First-principles data

compound & space group & case & theory & remark & result \\
\hline
(100)-oriented Sc$_5$AlN$_6$ surface & C2/m & 13.4 Å film & GGA-PBE & - & mean distance to the closest neighbouring atom 2.164 Å; distance between the top and bottom atomic planes of the slab 11.03 Å; shortest interatomic contact 2.101 Å \\
(100)-oriented orthorhombic nickel monosilicide surface & Pnma & 10.4 Å film & GGA-PBE & - & mean distance to the closest neighbouring atom 2.283 Å; distance between the top and bottom atomic planes of the slab 9.451 Å; shortest interatomic contact 2.243 Å \\
vanadium dioxide(B) & - & (100)-oriented surface, 11.5 Å film & GGA-PBE & - & mean distance to the closest neighbouring atom 1.801 Å; distance between the top and bottom atomic planes of the slab 9.893 Å; shortest interatomic contact 1.660 Å \\
(001)-oriented orthorhombic sodium tantalum oxide surface & Pnma & 10.9 Å film & GGA-PBEsol & - & mean distance to the closest neighbouring atom 1.993 Å; distance between the top and bottom atomic planes of the slab 10.27 Å; shortest interatomic contact 1.807 Å \\
(010)-oriented Ni$_2$GeSi surface & P2$_1$/m & 5.1 Å film & GGA-PBE & - & mean distance to the closest neighbouring atom 2.281 Å; distance between the top and bottom atomic planes of the slab 3.432 Å; shortest interatomic contact 2.251 Å \\
(100)-oriented V$_3$B$_2$ surface & P4/mbm & 8.5 Å film & r²SCAN & - & mean distance to the closest neighbouring atom 2.030 Å; distance between the top and bottom atomic planes of the slab 7.444 Å; shortest interatomic contact 1.727 Å \\
WMoS$_2$Te$_2$ & Pm & two-dimensional crystal, 1 layer & PBE+D3(BJ) & - & mean distance to the closest neighbouring atom 2.531 Å; thickness d from the bottommost to the topmost atom 3.470 Å; unit cell dimension a 3.191 Å; b-axis length 6.229 Å \\
iron (Fe) & - & slab cut parallel to the (0001) plane, about 10 Å thick, with Ni for the outermost Fe & GGA-PBEsol & doubtful & mean distance to the closest neighbouring atom 2.423 Å; thickness d from the bottommost to the topmost atom 7.910 Å; substituent–host NN distance in the slab 2.430 Å \\